First-principles data

With DFT-r2SCAN, we obtain for Sr2NbSnO6 in P4/mmm (remark: doubtful: it includes the strain energy of another functional's geometry) a formation energy of -2.7 eV per atom.